When CMoV [I-42d, #122] is calculated with DFT (PBEsol), the density of states within about 0.4 eV of the Fermi energy is 0.712 states/eV per atom.